DFT results

At the DFT-r2SCAN level, Ag2Au4Ga3 (Cmce) shows a Ga 4p electron count per atom (filled states) of 2.4 and a DOS-weighted average of E − EF over occupied Ga 4p states of -4.00 eV.

At the r2SCAN+rVV10 level, C12H4CoS12 (P-1) shows a Co 3d electron count per atom (filled states) of 7.7, a DOS-weighted average of E − EF over occupied Co 3d states of -2.14 eV, a C 2p electron count per atom (filled states) of 3.1, a H 1s electron count per atom (filled states) of 0.6, a DOS-weighted average of E − EF over occupied H 1s states of -8.58 eV and a S 3p electron count per atom (filled states) of 4.0.

At the DFT-r2SCAN level, Ta10Ge7 (P-31m) shows a Ta 5d electron count per atom (filled states) of 4.1, a DOS-weighted average of E − EF over occupied Ta 5d states of -2.96 eV, a Ge 4s electron count per atom (filled states) of 1.3, a DOS-weighted average of E − EF over occupied Ge 4s states of -10.16 eV, a Ge 4p electron count per atom (filled states) of 2.9 and a DOS-weighted average of E − EF over occupied Ge 4p states of -4.32 eV.

At the r2SCAN+U level, Li6CoFe(CO3)2(PO4)2 (Pm) shows a Co 3d electron count per atom (filled states) of 7.2, a cobalt 3d band centre (filled states only, valence band top at zero) of -3.37 eV, a Fe 3d electron count per atom (filled states) of 6.2, an iron 3d band centre (filled states only, valence band top at zero) of -3.20 eV, a C 2p electron count per atom (filled states) of 1.4 and a carbon 2p band centre (filled states only, valence band top at zero) of -7.46 eV.